Simulation summary

We ran PBEsol on BaCuGe [P6<sub>3</sub>/mmc] and found that its resistivity at 300 K is 35.1 μΩ cm.
When ordered SrZnGe<sub>0.5</sub>Sn<sub>0.5</sub> [P-6m2] is calculated with PBEsol, the longitudinal speed of sound in a polycrystal is 4.053 km/s, the transverse speed of sound in a polycrystal is 2.438 km/s and the elastic Debye temperature is 272.6 K.
We ran HSE06 on MgZnGa [P6<sub>3</sub>/mmc] and found that its volume is 18.0 Å³ per atom.
We ran mBEEF on CdAlAsTe [R3m] and found that its formation energy is -0.48 eV per atom.
We ran MACE-MPA-0 (machine-learned potential) on Co2NiSi3P6 [C2] (remark: without LO-TO splitting) and found that its highest zone-center phonon frequency is 363 cm⁻¹.
We ran r²SCAN+rVV10 on AgBO<sub>2</sub> [I-42d] and found that its formation energy is -1.63 eV per atom.
We ran r2SCAN on chalcopyrite MgSiAs2 [I-42d] (+1.6% biaxial strain in the (100) plane) and found that its lowest optical phonon at the zone centre (negative if imaginary) is 86.41 cm⁻¹, its mean lattice thermal conductivity at 300 K is 22.01 W/(m K), its lattice thermal conductivity across the c axis at 300 K is 21.76 W/(m K), its lattice thermal conductivity along the c axis at 300 K is 22.52 W/(m K) and its mean lattice thermal conductivity at 300 K with a single isotope of each element is 22.26 W/(m K).
When ordered Sr<sub>0.5</sub>Ca<sub>1.5</sub>Ag<sub>3</sub>In [R3m] is calculated with PET-MAD-S 1.6 (machine-learned potential), the formation energy is -0.32 eV per atom.